Computed values

HSE03 run on tetragonal HfSeTa in P4/nmm, two-dimensional crystal, 3-layer slab finished: WF = 4.00 eV
PET-OMAD-S (machine-learned potential) run on orthorhombic MoN6Nb3Zr2 in Amm2 finished: V/N = 10.7 A^3/atom
r²SCAN run on Ca2PtAl3 in P63/mmc finished: a = 5.593 Å, unit-cell parameter c = 8.743 Å
GGA-PBEsol run on LaNbO4 in P2/c, (010) surface, 5.7 Å film finished: surface energy per unit area = 1.08 J/m^2
EV93 run on AuCu3Sn2Bi2 in P3m1, (11-20) surface, 6.4 Å film (remark: doubtful) finished: electronic density of states near the Fermi level (within about 0.2 eV) = 0.455 states/eV per atom
r²SCAN run on tetragonal CuIn4Ir in P4/mmm, neutral Cu monovacancy (V_Cu), 24-atom host supercell finished: average nearest-neighbor outward relaxation at the defect site = -0.012 Å, maximum host-atom displacement = 0.018 Å
HSEsol run on tetragonal AgAl4Cu2 in I4mm finished: electronic density of states near the Fermi level (within about 0.2 eV) = 0.298 states/eV per atom
HSE run on β-cristobalite silicon dioxide in I-42d, Pd at the Si position (Pd_Si), substituted fraction x = 1/16 finished: energy of substitution = 11.65 eV
r2SCAN+D3(BJ)-ATM run on orthorhombic Ge3Ti5 in Fmmm, neutral interstitial H (H_i), 32-atom host supercell finished: electronic density of states near the Fermi level (within about 0.4 eV) = 0.923 states/eV per atom
HSE run on trigonal As2K3Na2Rb (11-20) in P3m1, film 10.6 angstroms in thickness finished: calculated smallest direct gap = 0.647 eV
MACE-MPA-0 (machine-learned potential) run on tetragonal As5GaIn4 in I-4 finished: Voigt–Reuss–Hill shear modulus = 22.37 GPa, Hill Young's modulus E_H = 58.96 GPa, C11 = 77.87 GPa, C12 = 38.39 GPa, C13 = 45.62 GPa, C33 = 71.43 GPa
r²SCAN run on trigonal As2Ga6PSb3 in P3m1, neutral interstitial O (O_i), 48-atom supercell, elemental reference states finished: ΔE_f = -1.39 eV